Computed values

When a neutral P-on-Se antisite in Ti4C2PSe [P-6m2] (32-atom cell) is calculated with PBEsol, the N(E) within ~0.4 eV of E_F is 0.460 states/eV per atom.